We ran PBEsol on HSE06 geometries on a Cr-on-Ga substitution (Cr_Ga) in zincblende GaAs in F-43m, #216 (charge 0, spin 3/2, about C3v symmetry, nucleus: As with 4 Ga at 2.45 Å, 6.14 Å from the atom with the most spin, mean of 3 alike) and found that its C_Q(⁷⁵As) is -3.95 MHz and its Voronoi spin population of the atom is 0.004 electrons.